ScIn2AlN4 [R-3m, #166], neutral oxygen interstitial defect, 32-atom supercell, elemental reference states by SevenNet-l3i5 (machine-learned potential) -> energy of formation -0.1 eV